Calculated properties

| Compound | Symmetry | System | Theory | Remark | Surface energy σ [J/m^2] |
|---|---|---|---|---|---|
| hexagonal LaTiGe3 | P63/mmc, hexagonal | (11-20)-oriented surface | r2SCAN meta-GGA | - | 1.23 |
| tetragonal MnCoGa | I4mm, tetragonal | (105)-oriented surface | r2SCAN meta-GGA | - | 1.77 |
| Mn6GeSi | P-6m2 | (10-10) surface | r2SCAN meta-GGA | - | 1.48 |
| orthorhombic MnFeGa | Pnma, orthorhombic | (100)-oriented surface | r2SCAN meta-GGA | - | 1.67 |
| monoclinic Zn2Sn2Sb3N | C2, monoclinic | (100)-oriented surface | r2SCAN meta-GGA | - | 0.42 |
| tetragonal Al2SbAs | I-42d, tetragonal | (211)-oriented surface | r2SCAN+rVV10 | - | 0.94 |
| Heusler Fe2VSi | - | (331)-oriented surface | r2SCAN meta-GGA | - | 2.63 |
| orthorhombic Mn4FeCo3 | Immm, orthorhombic | (101)-oriented surface | r2SCAN meta-GGA | - | 2.32 |
| Cu2Al3 | P-3m1 | (11-20) surface | r2SCAN meta-GGA | - | 1.08 |
| hexagonal Lu5Ga3 | P63/mcm, hexagonal | (21-31)-oriented surface | r2SCAN meta-GGA | - | 1.35 |
| orthorhombic YTaN2 | Pnma, orthorhombic | (102)-oriented surface | r2SCAN meta-GGA | - | 2.14 |
| CsCl-type CaCd | - | (211)-oriented surface | r2SCAN meta-GGA | - | 0.77 |
| SrGeS3 | P21/c | (100) surface | r2SCAN+rVV10 | - | 0.42 |
| CuAu-I ordered InGaAs2 | P-4m2 | (001) surface | r2SCAN+rVV10 | - | 0.90 |
| orthorhombic PbGa2O4 | Ama2, orthorhombic | (100)-oriented surface, another cut | r2SCAN meta-GGA | - | 0.82 |
| tetragonal LiPd4Zn8 | I4/mmm, tetragonal | (101)-oriented surface | r2SCAN meta-GGA | - | 1.18 |
| monoclinic VCrSi4 | P2, monoclinic | (22-1)-oriented surface | r2SCAN meta-GGA | - | 2.00 |
| rhombohedral La3YO6 | R-3, rhombohedral | (21-34)-oriented surface | r2SCAN meta-GGA | - | 0.98 |
| tetragonal LiPd4Cd8 | I4/mmm, tetragonal | (310)-oriented surface | r2SCAN meta-GGA | - | 0.90 |
| monoclinic Y2Ga7 | C2/m, monoclinic | (11-1)-oriented surface | r2SCAN meta-GGA | - | 0.86 |
| monoclinic Cd2Sn2Sb3N | C2, monoclinic | (31-1)-oriented surface | r2SCAN meta-GGA | - | 0.41 |
| orthorhombic MgBe2Te3 | Cmc21, orthorhombic | (010)-oriented surface | r2SCAN meta-GGA | - | 0.35 |
| hexagonal SrGaGe | P63/mmc, hexagonal | (10-14)-oriented surface | r2SCAN meta-GGA | - | 0.59 |
| tetragonal La2Pd4Ge3As | P4mm, tetragonal | (001)-oriented surface | r2SCAN meta-GGA | - | 1.09 |
| MgZn3Se4 | I-42m | (103) surface | r2SCAN meta-GGA | - | 0.57 |
| TiNb2C2 | R-3m | (01-18) surface | r2SCAN meta-GGA | - | 2.45 |
| tetragonal Cu3GeTe4 | I-42m, tetragonal | (103)-oriented surface | r2SCAN+rVV10 | - | 0.62 |
| rhombohedral Ca2MgNi16 | R3m, rhombohedral | (10-11)-oriented surface | r2SCAN meta-GGA | - | 1.75 |
| full-Heusler Fe2TiSi | - | (111)-oriented surface, no spin | r2SCAN meta-GGA | may be polar | 3.51 |
| tetragonal Y2Si | I4/mmm, tetragonal | (101)-oriented surface | r2SCAN meta-GGA | - | 1.12 |
| Nb2CP | P63/mmc | (10-11) surface | r2SCAN meta-GGA | - | 2.12 |
| tetragonal SrAu2Al2 | I4/mmm, tetragonal | (001)-oriented surface | r2SCAN meta-GGA | - | 1.02 |